First-principles data

Mg₁₂RhIn₃ intermetallic (P4/mmm), V_Mg[0] defect (site 4 of 5), 32-atom supercell | HSE | mean density of states in a window of roughly ±0.4 eV centred on EF: 0.377 states/eV per atom
UNi₄Zn intermetallic (F-43m), In_Zn defect, 1/4 substitution | WC | mean density of states in a window of roughly ±0.4 eV centred on EF: 1.518 states/eV per atom
zirconium nitride (Zr₃N₂) (Immm), V_N[0] defect, 35-atom supercell | GGA-PBEsol | mean density of states in a window of roughly ±0.4 eV centred on EF: 0.483 states/eV per atom
Pd4Ge (Cmmm), neutral Pd-on-Ge antisite, 30-atom cell | HSEsol | mean density of states in a window of roughly ±0.4 eV centred on EF: 0.401 states/eV per atom
RuIr6Ga (P4/mmm) | HSE | mean density of states in a window of roughly ±0.4 eV centred on EF: 0.446 states/eV per atom
α-SnO, Br_O defect, 1/16 substitution | HSE | mean density of states in a window of roughly ±0.4 eV centred on EF: 0.097 states/eV per atom
Ca₃Au₂AgIn₃ intermetallic (P31m), V_Au[0] defect, 27-atom supercell | r2SCAN+D3(BJ)+SOC | mean density of states in a window of roughly ±0.4 eV centred on EF: 0.483 states/eV per atom
Hf₂NbAl intermetallic (P4/mmm), V_Nb[0] defect, 32-atom supercell | EV93 | mean density of states in a window of roughly ±0.4 eV centred on EF: 0.966 states/eV per atom
Ti2C (Fd-3m) | AM05 | mean density of states in a window of roughly ±0.4 eV centred on EF: 0.521 states/eV per atom
Ca2TiPd3Sb4 (C222) | r²SCAN | mean density of states in a window of roughly ±0.4 eV centred on EF: 0.380 states/eV per atom | degree of spin polarisation around EF: 23.75 % | max. atomic spin moment ms: 0.530 μB
Ge5Sb3 (Pm-3m) | HSE (remark: doubtful) | mean density of states in a window of roughly ±0.4 eV centred on EF: 0.479 states/eV per atom
Cu₃In intermetallic (C2/m), Ga_In defect, 1/8 substitution | SOGGA | mean density of states in a window of roughly ±0.4 eV centred on EF: 0.286 states/eV per atom
MoIr₇ intermetallic (Fm-3m), V_Ir[0] defect (next to 10 Ir and 2 Mo), 32-atom supercell | r²SCAN | mean density of states in a window of roughly ±0.4 eV centred on EF: 0.791 states/eV per atom
Ag3Ga2Al6 (R-3m), Pb substituting for Al (next to 9 Al and 3 Ga), 1 in 24 | BEEF-vdW (remark: doubtful) | mean density of states in a window of roughly ±0.4 eV centred on EF: 0.335 states/eV per atom
In₇As₅Sb₂ (C2/m), Sn_Sb defect, 1/4 substitution | r2SCAN-L | mean density of states in a window of roughly ±0.4 eV centred on EF: 0.493 states/eV per atom
TiRh2Si (I4/mmm), neutral Ti-on-Si antisite, 32-atom cell | GGA-PBEsol | mean density of states in a window of roughly ±0.4 eV centred on EF: 0.472 states/eV per atom
Al5BN3As3 (P3m1), P substituting for N (site 1 of 3), 1 in 12 | mBEEF | mean density of states in a window of roughly ±0.4 eV centred on EF: 0.071 states/eV per atom
Mo3Rh5 (Amm2), Ta substituting for Mo (site 3 of 3), 1 in 12 | r²SCAN | mean density of states in a window of roughly ±0.4 eV centred on EF: 0.771 states/eV per atom
CoSn₂ intermetallic (I4/mcm) | LDA | mean density of states in a window of roughly ±0.4 eV centred on EF: 0.596 states/eV per atom
PtTe2 (P-3m1) | HISS | mean density of states in a window of roughly ±0.4 eV centred on EF: 0.269 states/eV per atom
Nb4N5 (I4/m) | r2SCAN-L | mean density of states in a window of roughly ±0.4 eV centred on EF: 0.242 states/eV per atom
Zr₂TiGa₂ intermetallic (C2/m), Hf_Ti defect, 1/7 substitution | HSE | mean density of states in a window of roughly ±0.4 eV centred on EF: 0.622 states/eV per atom
MgIrCu₂ intermetallic (P4/mmm), V_Ir[0] defect, 32-atom supercell | r²SCAN | mean density of states in a window of roughly ±0.4 eV centred on EF: 0.450 states/eV per atom
scandium titanium rhodium boride (Sc₂TiRh₅B₂) (P4/mbm), Se_B defect, 1/8 substitution | r2SCAN+SOC | mean density of states in a window of roughly ±0.4 eV centred on EF: 0.317 states/eV per atom
Sc₈Se₃S₄ (C2/m), P_S defect (site 3 of 3), 1/8 substitution | GGA-PBEsol | mean density of states in a window of roughly ±0.4 eV centred on EF: 0.490 states/eV per atom
Ca2Au2MgZn3Ga2 (C2) | WC | mean density of states in a window of roughly ±0.4 eV centred on EF: 0.424 states/eV per atom
Mg₂Th intermetallic (Fd-3m), Th_Mg[0] defect, 24-atom supercell | r2SCAN+SOC | mean density of states in a window of roughly ±0.4 eV centred on EF: 0.935 states/eV per atom
Ta2WMoN4 (P2/m) | r2SCAN+SOC | mean density of states in a window of roughly ±0.4 eV centred on EF: 0.380 states/eV per atom
barium palladium copper phosphide (BaPdCu₅P₂) (P4/mmm) | r2SCAN+SOC | mean density of states in a window of roughly ±0.4 eV centred on EF: 0.329 states/eV per atom
vanadium sulfide (VS) (Pnma) | vdW-DF-C09 | mean density of states in a window of roughly ±0.4 eV centred on EF: 0.877 states/eV per atom
Au9AgIn2 (P4/mmm), Ni substituting for Au (site 2 of 4), 1 in 18 | r2SCAN+rVV10 | mean density of states in a window of roughly ±0.4 eV centred on EF: 0.327 states/eV per atom
A15 Ti₃Au, Ir_Au defect, 1/8 substitution | LDA | mean density of states in a window of roughly ±0.4 eV centred on EF: 1.170 states/eV per atom